Computed values

Formula, Symmetry, Method, Cell parameter a [Å], c-axis length [Å], Crystallographic density D_x [g/cm³], Average nearest-neighbour interatomic distance [Å]
In3YTe4, I422, DFT-r2SCAN, 7.894, 7.596, 6.622, 3.092